Au3FrS2 in No. 164 | r2SCAN+SOC | theoretical minimum vertical band gap: 2.356 eV
Mg2ZnO3 in P4/nmm, +1.5% uniaxial strain along [100] | HSE06 | theoretical minimum vertical band gap: 4.847 eV